monoclinic Tl2ThTe3 (space group C2/m) by a photovoltaic cell's simulation (drift-diffusion, with HSE06's gap and AMSET on r²SCAN's bands) => monochromatic cell efficiency η at 520 nm 38.0 %, fill factor under 520 nm laser illumination 83 %, Jsc/Pin (520 nm laser) 409 mA/W, PV cell open circuit voltage under laser light (λ = 520 nm) 1.12 V
monoclinic Ag2HgSiTeS3 (space group Cm) by a photovoltaic cell's simulation (drift-diffusion, with HSE06's gap and AMSET on r²SCAN's bands) => monochromatic cell efficiency η at 520 nm 20.1 %, fill factor under 520 nm laser illumination 77 %, Jsc/Pin (520 nm laser) 375 mA/W, PV cell open circuit voltage under laser light (λ = 520 nm) 0.69 V
monoclinic Ag2CdGeTe2Se2 (space group C2) by a photovoltaic cell's simulation (drift-diffusion, with HSE06's gap and AMSET on r²SCAN's bands) => monochromatic cell efficiency η at 520 nm 11.4 %, fill factor under 520 nm laser illumination 69 %, Jsc/Pin (520 nm laser) 413 mA/W, PV cell open circuit voltage under laser light (λ = 520 nm) 0.40 V
monoclinic Cu2SiSe3 (space group Cc) by a photovoltaic cell's simulation (drift-diffusion, with HSE06's gap and AMSET on r²SCAN's bands) => monochromatic cell efficiency η at 520 nm 38.1 %, fill factor under 520 nm laser illumination 84 %, Jsc/Pin (520 nm laser) 412 mA/W, PV cell open circuit voltage under laser light (λ = 520 nm) 1.10 V
orthorhombic MgSiAsP (space group I212121) by a photovoltaic cell's simulation (drift-diffusion, with HSE06's gap and AMSET on r²SCAN's bands) => monochromatic cell efficiency η at 520 nm 10.3 %, fill factor under 520 nm laser illumination 69 %, Jsc/Pin (520 nm laser) 119 mA/W, PV cell open circuit voltage under laser light (λ = 520 nm) 1.24 V
2H-MoTe2 (space group P63/mmc), light: 520, lifetime: 1, gap: G0W0, bands: semilocal by a photovoltaic cell's simulation (drift-diffusion, with G0W0's gap and AMSET on r²SCAN's bands) => monochromatic cell efficiency η at 520 nm 19.1 %, PV cell open circuit voltage under laser light (λ = 520 nm) 0.60 V, Jsc/Pin (520 nm laser) 419 mA/W, fill factor under 520 nm laser illumination 76 %
orthorhombic YInTe3 (space group Cmc21) by a photovoltaic cell's simulation (drift-diffusion, with HSE06's gap and AMSET on r²SCAN's bands) => monochromatic cell efficiency η at 520 nm 27.0 %, fill factor under 520 nm laser illumination 81 %, Jsc/Pin (520 nm laser) 407 mA/W, PV cell open circuit voltage under laser light (λ = 520 nm) 0.82 V
monoclinic TeSe2 (space group C2), light: 520, lifetime: 1, gap: G0W0, bands: semilocal by a photovoltaic cell's simulation (drift-diffusion, with G0W0's gap and AMSET on r²SCAN's bands) => monochromatic cell efficiency η at 520 nm 24.5 %, PV cell open circuit voltage under laser light (λ = 520 nm) 0.74 V, Jsc/Pin (520 nm laser) 419 mA/W, fill factor under 520 nm laser illumination 79 %
monoclinic BeGeAsP (space group Cc) by a photovoltaic cell's simulation (drift-diffusion, with HSE06's gap and AMSET on r²SCAN's bands) => monochromatic cell efficiency η at 520 nm 17.0 %, fill factor under 520 nm laser illumination 66 %, Jsc/Pin (520 nm laser) 336 mA/W, PV cell open circuit voltage under laser light (λ = 520 nm) 0.76 V
Ga2SiTe (space group I-42d), light: 520, lifetime: 1, gap: G0W0, bands: semilocal by a photovoltaic cell's simulation (drift-diffusion, with G0W0's gap and AMSET on r²SCAN's bands) => monochromatic cell efficiency η at 520 nm 34.4 %, PV cell open circuit voltage under laser light (λ = 520 nm) 1.03 V, Jsc/Pin (520 nm laser) 401 mA/W, fill factor under 520 nm laser illumination 84 %
MgHgSn2P4 (space group I-4) by a photovoltaic cell's simulation (drift-diffusion, with HSE06's gap and AMSET on r²SCAN's bands) => monochromatic cell efficiency η at 520 nm 33.6 %, fill factor under 520 nm laser illumination 83 %, Jsc/Pin (520 nm laser) 415 mA/W, PV cell open circuit voltage under laser light (λ = 520 nm) 0.98 V
monoclinic SrSiN2 (space group P21/c) by a photovoltaic cell's simulation (drift-diffusion, with HSE06's gap and AMSET on r²SCAN's bands) => monochromatic cell efficiency η at 520 nm 0.00 %